trigonal ZrSnSSe3 in P3m1, No. 156, +1% (0001) biaxial strain by PBE+D3(BJ) -> lattice constant a 3.797 Å, lattice constant c 11.90 Å, density 5.350 g/cm³, mean distance to the nearest neighbour 2.670 Å, shortest distance from Se to its first shell of neighbours 2.717 Å, longest distance from Se to its first shell of neighbours 2.718 Å
anti-NiAs-type niobium(III) nitride by DFT (PBEsol) -> lattice constant a 2.953 Å, lattice constant c 5.496 Å, density 8.557 g/cm³, mean distance to the nearest neighbour 2.189 Å; vs experiment: a = 2.968, c = 5.535 Å (δ', anti-NiAs type, nominal formula, NbNx); NbN (phase not stated): density = 8470 kg/m³
rhombohedral yttrium scandium indium nitride (Y2Sc3In2N7) in R3m, No. 160, -0.5% (0001) biaxial strain by DFT (PBEsol) -> lattice constant a 3.281 Å, lattice constant c 55.72 Å, density 6.142 g/cm³, mean distance to the nearest neighbour 2.288 Å, shortest distance from In to its first shell of neighbours 2.319 Å, longest distance from In to its first shell of neighbours 2.335 Å
rhombohedral rhenium iridium copper nitride (ReIrCu2N6) in R-3, No. 148, at a pressure of 4 GPa by DFT (PBEsol) -> lattice constant a 5.065 Å, lattice constant c 13.43 Å, density 9.841 g/cm³, mean distance to the nearest neighbour 1.939 Å, shortest distance from Re to its first shell of neighbours 1.969 Å, longest distance from Re to its first shell of neighbours 1.969 Å
tetragonal ZrTi2N2O in I4mm, No. 107 by DFT (PBEsol) -> lattice constant a 3.092 Å, lattice constant c 12.95 Å, density 6.198 g/cm³, mean distance to the nearest neighbour 2.102 Å, shortest distance from O to its first shell of neighbours 2.131 Å, longest distance from O to its first shell of neighbours 2.273 Å
InGaP2 in Pmn21 by DFT (PBEsol) -> lattice constant a 3.989 Å, lattice constant b 8.020 Å, lattice constant c 5.650 Å, density 4.529 g/cm³, mean distance to the nearest neighbour 2.396 Å, shortest distance from In to its first shell of neighbours 2.516 Å
monoclinic tin silicide (SnSi7) in Pm, No. 6 by r2SCAN meta-GGA -> lattice constant a 6.503 Å, lattice constant b 3.922 Å, lattice constant c 6.815 Å, density 3.012 g/cm³, mean distance to the nearest neighbour 2.380 Å, β of the conventional cell 90.02 °
trigonal cobalt nickel silicide (Co2NiSi6) in P-3m1, No. 164 by DFT (PBEsol) -> lattice constant a 3.758 Å, lattice constant c 9.264 Å, density 5.059 g/cm³, mean distance to the nearest neighbour 2.284 Å, shortest distance from Co to its first shell of neighbours 2.265 Å, longest distance from Co to its first shell of neighbours 2.313 Å
Hf4TiCN4 in R3m, -1.5% biaxial strain in the (0001) plane by DFT (PBEsol) -> lattice constant a 3.118 Å, lattice constant c 38.94 Å, density 12.61 g/cm³, mean distance to the nearest neighbour 2.207 Å, shortest distance from Hf to its first shell of neighbours 2.211 Å, longest distance from Hf to its first shell of neighbours 2.265 Å
orthorhombic titanium tungsten nitride (TiWN2) in Pmm2, No. 25 by DFT (PBEsol) -> lattice constant a 2.774 Å, lattice constant b 2.845 Å, lattice constant c 4.918 Å, density 11.11 g/cm³, mean distance to the nearest neighbour 2.137 Å
monoclinic hafnium zirconate in P2_1/m, No. 11 by DFT (PBE) -> lattice constant a 5.254 Å, lattice constant b 3.607 Å, lattice constant c 7.209 Å, density 8.113 g/cm³, mean distance to the nearest neighbour 2.069 Å, β of the conventional cell 90.01 °
monoclinic vanadium tin selenide (VSnSe4) in P2/m, No. 10, +1.2% [001] uniaxial strain by PBE+D3(BJ) -> lattice constant a 5.661 Å, lattice constant b 3.545 Å, lattice constant c 6.726 Å, density 5.978 g/cm³, mean distance to the nearest neighbour 2.541 Å, shortest distance from V to its first shell of neighbours 2.488 Å